First-principles data

Within r²SCAN+rVV10, an isolated slab with 6 metal-atom layers built from bulk ferroelectric Pca21 ZrO2 in the (001) orientation (polar c axis, 2 O replaced by 2 F apiece on each surface per 27 Å² cell, faces labeled by the as-cut polarization) (remark: not checked against measurements; the film left that phase as it relaxed, and what it became depends on the search; the k-mesh can miss a band edge) is found to have an ionisation energy (polarization's positive face) of 7.91 eV, an ionisation energy (polarization's negative face) of 7.91 eV, an electron affinity (polarization's positive face) of 3.46 eV, an electron affinity (polarization's negative face) of 3.46 eV and a calculated band gap (counting any surface states) of 4.46 eV.
a free-standing rutile (P42/mnm) TiO2(100) slab with 6 cation layers (double-sided adsorption, 3 HCl per side per (2×2) cell of 54 Å²) was studied in one-shot HSE06 on r²SCAN+rVV10 orbitals and geometries (remark: not checked against measurements; sensitive to the arrangement of H; the k-mesh can miss a band edge), where its ionisation energy (face with the higher vacuum level) equals 8.66 eV and its ionisation energy (face with the lower vacuum level) equals 8.59 eV.
Within one-shot HSE06 on r²SCAN+rVV10 orbitals and geometries, an unsupported 6-cation-layer HfO2 (001) slab cleaved from the monoclinic P21/c phase (unpassivated) (remark: this method missed its lab check; the k-mesh can miss a band edge) is found to have an ionisation energy (from the bulk band edge, mean of both faces) of 8.52 eV.
a vacuum-separated Hf0.5Zr0.5O2 (100) slab containing 8 cation planes and constructed from the tetragonal structure (space group P42/nmc) (pristine surface, alternating planes of hafnium and zirconium, indexed using lattice parameters 3.6, 3.6 and 5.2 Å) was studied in r²SCAN+rVV10 (remark: not checked against measurements; the film left that phase as it relaxed, and what it became depends on the search; the k-mesh can miss a band edge), where its ionisation energy (mean of both faces) equals 5.97 eV, its electron affinity (mean of both faces) equals 1.93 eV and its calculated band gap (counting any surface states) equals 4.04 eV.
Within one-shot HSE06 on r²SCAN+rVV10 orbitals and geometries, a free-standing (100) film of 6 cation layers cut from β (C2/m) Ga2O3 (indexed on a 12.2 × 3.0 × 5.8 Å cell, at +2% biaxial strain, bare) (remark: not checked against measurements; the k-mesh can miss a band edge) is found to have an ionisation energy (mean of both faces) of 8.11 eV, an electron affinity (mean of both faces) of 4.24 eV and a calculated band gap (counting any surface states) of 3.88 eV.
the 10-cation-layer free-standing (11-20) slab of hexagonal wurtzite GaN (P63mc) (3 H2O adsorbed on each surface per 29 Å² cell) was studied in r²SCAN+rVV10 (remark: not checked against measurements; some molecules are loosely bound and turn easily; sensitive to the arrangement of H; the k-mesh can miss a band edge), where its ionisation energy (face with the higher vacuum level) equals 5.97 eV, its ionisation energy (face with the lower vacuum level) equals 5.86 eV, its electron affinity (face with the higher vacuum level) equals 3.34 eV, its electron affinity (face with the lower vacuum level) equals 3.23 eV and its calculated band gap (counting any surface states) equals 2.63 eV.